crystal	system	method	Te 5p weight in the excess-electron MO of the relaxed anion [%]	Cl 3p weight in the excess-electron MO of the relaxed anion [%]	r_rms (added-electron orbital, anion at its optimized geometry) [Å]
gaseous TeCl(NiPr2)	name: chloro(diisopropylamido)tellurium	ωB97M-V//ωB97X-D3(BJ)	85	12	1.9